Calculated properties

[r²SCAN] PbGeF6 [R-3m, rhombohedral]: calculated smallest direct gap = 6.50 eV
[HSE] ordered SrZr0.5Ti0.5Se3 [P2_1/m, monoclinic]: calculated VBM–CBM gap = 0.5 eV
[r²SCAN] LuCu2Al [R-3m, rhombohedral]: magnetization M = 0.0 μB/atom
[HSE06+D3] Sr(IO3)2 [R-3, rhombohedral]: ΔH_f = -1.0 eV atom⁻¹; vs observed: Sr(IO3)2 (P-1): formation enthalpy = -1019.2 kJ/mol (298 K)
[r²SCAN] YbMgS2 [P4/mmm]: V/N = 20 Å³/atom
[GGA-PBE] EuFe2As2 [I4/mmm]: ΔH_f = -0.6 eV atom⁻¹
[GGA-PBE] Heusler MgNi2Sn: magnetization M = 0.0 μB/atom
[r²SCAN+D4] LuBiTe3 [R3m, rhombohedral]: V/N = 34 Å³/atom
[r²SCAN] RbLuBeF6 [P2_1/m, monoclinic]: magnetization M = 0.0 μB/atom
[r²SCAN] BaRu2Si2 [P6222]: mass density = 6.48 g/cc, energy relative to competing phases = 16 meV/atom, cohesive energy per atom = 5.50 eV atom⁻¹, density of states at the Fermi energy = 0.17 per eV per atom
[r²SCAN] KCuF4 [Immm, orthorhombic]: ΔH_f = -2.2 eV atom⁻¹
[r²SCAN+U] MnTeO4 [I4_1md, tetragonal]: mass density = 5.81 g/cc, density of states at the Fermi energy = 0.208 per eV per atom